First-principles data

- TaW2N3 (tantalum tungsten nitride) (R32, #155), neutral V_Ta, relative to the pure elements, supercell of 24 atoms: PET-OMat-S (machine-learned potential) defect formation energy 0.5 eV
- Cd2SSe (P-4m2, #115), neutral V_Se, in-plane strain: +1.5% biaxial, plane: (001), cell size: 32 atoms, μi = μi(pure element): LDA (remark: doubtful: it includes the strain energy of another functional's geometry) defect formation energy 3.0 eV